Crystal & Functional & Remark & Result \\
\hline
Cl on O's site in amorphous InGaZnO4 (cooled at 3 K/ps) & DFT (r2SCAN) & a learned potential made the glass; not checked against measurements & standard deviation across sites of the reaction energy ΔE for V_O (q = 0) + ½Cl$_2$ → filled vacancy (q = +1) at E$_F$ = E$_{CBM}$ 0.58 eV; standard deviation across sites of the reaction energy ΔE for V_O (q = +2) + ½Cl$_2$ → filled vacancy (q = +1) at E$_F$ = E$_{CBM}$ 0.72 eV \\
F on O's site in amorphous Ga2O3 & DFT (r2SCAN) & a learned potential made the glass; not checked against measurements & standard deviation across sites of the reaction energy ΔE for V_O (q = 0) + ½F$_2$ → filled vacancy (q = +1) at E$_F$ = E$_{CBM}$ 0.33 eV; standard deviation across sites of the reaction energy ΔE for V_O (q = +2) + ½F$_2$ → filled vacancy (q = +1) at E$_F$ = E$_{CBM}$ 0.59 eV \\
F on O's site in amorphous In-Ga-Zn oxide (In:Ga:Zn = 3:1:2) & DD-PBE0 & a learned potential made the glass; not checked against measurements; the sites that gave a value needn't be typical & standard deviation across sites of the reaction energy ΔE for V_O (q = 0) + ½F$_2$ → filled vacancy (q = +1) at E$_F$ = E$_{CBM}$ 0.52 eV; standard deviation across sites of the reaction energy ΔE for V_O (q = +2) + ½F$_2$ → filled vacancy (q = +1) at E$_F$ = E$_{CBM}$ 0.53 eV \\
chlorine substituting for oxygen in amorphous indium zinc oxide with In:Zn = 2:1 & DFT (r2SCAN) & a learned potential made the glass; not checked against measurements & standard deviation across sites of the reaction energy ΔE for V_O (q = +2) + ½Cl$_2$ → filled vacancy (q = +1) at E$_F$ = E$_{CBM}$ 0.93 eV \\